amorphous Si3N4 with surface densities of 4.3 NH2 and 4.3 NH per nm², reaction [C2H3O2]* + HfCl4 → Cl* + [C2H3O2]HfCl3 at a full inhibitor layer of acetic acid (bound by AcOH + NH2* → C2H3O2* + NH3; 4.3 per nm²), less one molecule per cell,, at a gas pressure of 10 Pa, in a 1.16 nm² simulation cell | transition-state theory on HSE06-D3(BJ)//r2SCAN+rVV10 (remark: not checked against measurements; its edge-sharing tetrahedra may be unusually reactive; one patch of a glass that a learned potential made; the slab has a lower form; with estimated vibrations) | lg(r_net / s⁻¹) per site, competing pathways excluded, T = 150 °C -16.0 | lg(r_net / s⁻¹) per site, competing pathways excluded, T = 250 °C -10.4 | lg(r_net / s⁻¹) per site, competing pathways excluded, T = 350 °C -6.6
amorphous SiO2 with 4.1 OH per nm², reaction O-H* + HfCp2Cl2 → O-Hf(C5H5)Cl2* + CpH (HfCp2Cl2 = dichlorobis(cyclopentadienyl)hafnium), 1.45 nm² cell, gas at 10 Pa | transition-state theory on rev-vdW-DF2//r2SCAN+rVV10 (remark: this method missed its lab check on sticking probabilities; a higher saddle may lie on the way; includes a surface proton's move; one patch of a glass that a learned potential made; the adsorbed and transition states count from slightly different forms of the surface; the slab has a lower form; with estimated vibrations) | lg(r_net / s⁻¹) per site, competing pathways excluded, T = 150 °C -5.1 | lg(r_net / s⁻¹) per site, competing pathways excluded, T = 250 °C -4.7 | lg(r_net / s⁻¹) per site, competing pathways excluded, T = 350 °C -4.5 | lg(r_net / s⁻¹) per site, competing pathways excluded, T = 450 °C -4.3
W(110) with a (2×1) overlayer of 0.5 ML O in threefold hollow sites, reaction aniline → C6H6N* + H* (by C-H scission, on the surface's metal atoms), at a gas pressure of 10 Pa, in a 1.13 nm² simulation cell | transition-state theory on r2SCAN+rVV10 (remark: this method missed its lab check on sticking probabilities; assumes that the H is carried off) | lg(r_net / s⁻¹) per site, competing pathways excluded, T = 150 °C 1.7 | lg(r_net / s⁻¹) per site, competing pathways excluded, T = 250 °C 2.0 | lg(r_net / s⁻¹) per site, competing pathways excluded, T = 350 °C 1.5 | lg(r_net / s⁻¹) per site, competing pathways excluded, T = 450 °C 1.2
clean ruthenium (0001) surface, reaction Ru(EtCp)2 → C14H17Ru* + H* (by C-H scission; Ru(EtCp)2 = bis(ethylcyclopentadienyl)ruthenium) at a full inhibitor layer of hexamethyldisilazane (bound by SiMe3(NHSiMe3) → Si2C6H18N* + ½ H2; 1.9 per nm²), less one molecule per cell,, at a gas pressure of 10 Pa, in a 1.57 nm² simulation cell | transition-state theory on r2SCAN+rVV10 (remark: not checked against measurements; a higher saddle may lie on the way; assumes that the H is carried off; other bonds change too; with estimated vibrations) | lg(r_net / s⁻¹) per site, competing pathways excluded, T = 150 °C 4.2 | lg(r_net / s⁻¹) per site, competing pathways excluded, T = 250 °C 4.1 | lg(r_net / s⁻¹) per site, competing pathways excluded, T = 350 °C 4.1
amorphous Ta2O5 with 4.7 OH per 100 Å² of surface, reaction O-[C4H12NSi]* + MoCl5 → O-MoCl4* + [C4H12NSi]Cl at a full inhibitor layer of bis(dimethylamino)dimethylsilane (bound by SiMe2(NMe2)2 + H* → SiC4H12N* + C2H7N; 3.1 per nm²), less one molecule per cell,, at a gas pressure of 10 Pa, in a 1.27 nm² simulation cell | transition-state theory on HSE06-D3(BJ)//r2SCAN+rVV10 (remark: not checked against measurements; an unconfirmed saddle; one patch of a glass that a learned potential made; other bonds change too; the adsorbed precursor is ionized, so this holds only at about one per cell; the slab has a lower form; with estimated vibrations) | lg(r_net / s⁻¹) per site, competing pathways excluded, T = 250 °C -6.7 | lg(r_net / s⁻¹) per site, competing pathways excluded, T = 400 °C -5.5 | lg(r_net / s⁻¹) per site, competing pathways excluded, T = 550 °C -4.7
amorphous MoO3 with 4.1 OH per nm² (a model of molybdenum's native oxide), reaction Hf(NMe2)4 → Hf(NMe2)3* + NMe2* (Hf(NMe2)4 = tetrakis(dimethylamido)hafnium) at a full inhibitor layer of (dimethylamino)trimethylsilane (bound by SiMe3(NMe2) + H* → SiC3H9* + C2H7N; 2.7 per nm²), 1.46 nm² cell, gas at 10 Pa | transition-state theory on rev-vdW-DF2//r2SCAN+rVV10 (remark: not checked against measurements; a surface atom is drawn up, over an unknown barrier; from a constrained structure, not a true saddle; one patch of a glass that a learned potential made; the product can fall back, so it assumes a further step that takes 1 s; with estimated vibrations) | lg(r_net / s⁻¹) per site, competing pathways excluded, T = 150 °C -13.0 | lg(r_net / s⁻¹) per site, competing pathways excluded, T = 250 °C -13.6 | lg(r_net / s⁻¹) per site, competing pathways excluded, T = 350 °C -14.0
bare Co(0001), reaction [C4H9S]* + Ru(tmm)(CO)3 → [C4H9S]Ru(tmm)(CO)2* + CO (Ru(tmm)(CO)3 = tricarbonyl(trimethylenemethane)ruthenium) at a full inhibitor layer of butanethiol (bound by BuSH → C4H9S* + ½ H2; 6.1 per nm²), 1.47 nm² cell, gas at 10 Pa | transition-state theory on r2SCAN+rVV10 (remark: not checked against measurements; from a constrained structure, not a true saddle; the final products' energy is unknown; with estimated vibrations) | lg(r_net / s⁻¹) per site, competing pathways excluded, T = 150 °C -84.0 | lg(r_net / s⁻¹) per site, competing pathways excluded, T = 250 °C -68.2 | lg(r_net / s⁻¹) per site, competing pathways excluded, T = 350 °C -57.4
amorphous HfO2 with 6.7 OH per 100 Å² of surface, reaction O-[C3H9Si]* + MoCl5 → O-MoCl4* + [C3H9Si]Cl at a full inhibitor layer of (dimethylamino)trimethylsilane (bound by SiMe3(NMe2) + H* → SiC3H9* + C2H7N; 2.5 per nm²), less one molecule per cell,, at a gas pressure of 10 Pa, in a 1.19 nm² simulation cell | transition-state theory on HSE06-D3(BJ)//r2SCAN+rVV10 (remark: not checked against measurements; one patch of a glass that a learned potential made; other bonds change too; with estimated vibrations) | lg(r_net / s⁻¹) per site, competing pathways excluded, T = 250 °C -11.3 | lg(r_net / s⁻¹) per site, competing pathways excluded, T = 400 °C -5.9 | lg(r_net / s⁻¹) per site, competing pathways excluded, T = 550 °C -2.5
clean molybdenum (110) surface, reaction MoCl5 → MoCl4* + Cl* at a full inhibitor layer of butyl(dimethylamino)dimethylsilane (bound by SiMe2(nBu)(NMe2) → SiC8H20N* + ½ H2; 2.0 per nm²), at a gas pressure of 10 Pa, in a 1.54 nm² simulation cell | transition-state theory on rev-vdW-DF2//r2SCAN+rVV10 (remark: not checked against measurements; an upper limit; other bonds change too; the adsorbed precursor is ionized, so this holds only at about one per cell; the inhibitors move aside, over an unknown barrier; with estimated vibrations) | lg(r_net / s⁻¹) per site, competing pathways excluded, T = 250 °C 4.1 | lg(r_net / s⁻¹) per site, competing pathways excluded, T = 400 °C 4.1 | lg(r_net / s⁻¹) per site, competing pathways excluded, T = 550 °C 4.0
amorphous Al2O3 with 7.2 OH per 100 Å² of surface, reaction OH* + nPrCOOH → C4H7O2* + H2O (nPrCOOH = butanoic acid), at a gas pressure of 10 Pa, in a 1.11 nm² simulation cell | transition-state theory on r2SCAN+rVV10 (remark: this method missed its lab check on sticking probabilities; one patch of a glass that a learned potential made; other bonds change too; the slab has a lower form; with estimated vibrations) | lg(r_net / s⁻¹) per site, competing pathways excluded, T = 150 °C 4.4 | lg(r_net / s⁻¹) per site, competing pathways excluded, T = 250 °C 4.4 | lg(r_net / s⁻¹) per site, competing pathways excluded, T = 350 °C 4.3 | lg(r_net / s⁻¹) per site, competing pathways excluded, T = 450 °C 4.2
hydroxylated monoclinic ZrO2(-111), with 4.5 bridging OH per nm², carrying the product of O-H* + Ru(tmm)(CO)3 → O-Ru(CO)3(tmm·H)*, reaction Ru(CO)3(tmm·H)* + H2 → RuH(CO)3* + tmm·H2, 1.33 nm² cell, gas at 10 Pa | transition-state theory on optB88-vdW//r2SCAN+rVV10 (remark: not checked against measurements; with estimated vibrations) | lg(r_net / s⁻¹) per site, competing pathways excluded, T = 150 °C -10.9 | lg(r_net / s⁻¹) per site, competing pathways excluded, T = 250 °C -8.4 | lg(r_net / s⁻¹) per site, competing pathways excluded, T = 350 °C -6.6 | lg(r_net / s⁻¹) per site, competing pathways excluded, T = 450 °C -5.4
clean copper (111) surface, reaction HfCp2Cl2 → Hf(C5H5)2Cl* + Cl* (HfCp2Cl2 = dichlorobis(cyclopentadienyl)hafnium), at a gas pressure of 10 Pa, in a 0.88 nm² simulation cell | transition-state theory on r2SCAN+rVV10 (remark: this method missed its lab check on sticking probabilities; the product can fall back, so it assumes a further step that takes 1 s) | lg(r_net / s⁻¹) per site, competing pathways excluded, T = 150 °C -3.3 | lg(r_net / s⁻¹) per site, competing pathways excluded, T = 250 °C -5.2 | lg(r_net / s⁻¹) per site, competing pathways excluded, T = 350 °C -6.5 | lg(r_net / s⁻¹) per site, competing pathways excluded, T = 450 °C -7.4
clean (110)-oriented NiAl surface, reaction HfCl4 → HfCl3* + Cl*, at a gas pressure of 10 Pa, in a 0.92 nm² simulation cell | transition-state theory on optB88-vdW//r2SCAN+rVV10 (remark: r2SCAN+rVV10 missed its lab check on sticking probabilities; the product can fall back, so it assumes a further step that takes 1 s) | lg(r_net / s⁻¹) per site, competing pathways excluded, T = 150 °C -4.6 | lg(r_net / s⁻¹) per site, competing pathways excluded, T = 250 °C -3.9 | lg(r_net / s⁻¹) per site, competing pathways excluded, T = 350 °C -4.9 | lg(r_net / s⁻¹) per site, competing pathways excluded, T = 450 °C -5.9
clean (100)-oriented TiN surface, reaction [C5H7O2]* + MoOF4 → F* + [C5H7O2]MoOF3* at a full inhibitor layer of acetylacetone (enol) (bound by Hacac → C5H7O2* + ½ H2; 3.4 per nm²), at a gas pressure of 10 Pa, in a 1.78 nm² simulation cell | transition-state theory on rev-vdW-DF2//r2SCAN+rVV10 (remark: not checked against measurements; each molecule is taken to wait as the bound ion; its electronic state is in doubt; the adsorbed precursor is ionized, so this holds only at about one per cell; the product can fall back, so it assumes a further step that takes 1 s; with estimated vibrations) | lg(r_net / s⁻¹) per site, competing pathways excluded, T = 250 °C -10.4 | lg(r_net / s⁻¹) per site, competing pathways excluded, T = 400 °C -10.7 | lg(r_net / s⁻¹) per site, competing pathways excluded, T = 550 °C -11.3
Si(100)-2×1:H, with a single H on every dimer atom, reaction Si-H* + EtOH → Si-OEt* + H2 (EtOH = ethanol), at a gas pressure of 10 Pa, in a 1.18 nm² simulation cell | transition-state theory on r2SCAN+rVV10 (remark: this method missed its lab check on sticking probabilities; with estimated vibrations) | lg(r_net / s⁻¹) per site, competing pathways excluded, T = 150 °C -11.9 | lg(r_net / s⁻¹) per site, competing pathways excluded, T = 250 °C -9.5 | lg(r_net / s⁻¹) per site, competing pathways excluded, T = 350 °C -7.9 | lg(r_net / s⁻¹) per site, competing pathways excluded, T = 450 °C -6.7
AlN(0001), with NH2 on three in four of the top Al atoms and NH3 on the rest, reaction NH2* + EtOH → OEt* + NH3 (EtOH = ethanol), 1.00 nm² cell, gas at 10 Pa | transition-state theory on ωB97M-V//r2SCAN+rVV10 (remark: r2SCAN+rVV10 missed its lab check on sticking probabilities; an unconfirmed saddle; the polar slab has an unscreened field; with estimated vibrations) | lg(r_net / s⁻¹) per site, competing pathways excluded, T = 150 °C -31.4 | lg(r_net / s⁻¹) per site, competing pathways excluded, T = 250 °C -25.6 | lg(r_net / s⁻¹) per site, competing pathways excluded, T = 350 °C -21.6 | lg(r_net / s⁻¹) per site, competing pathways excluded, T = 450 °C -18.8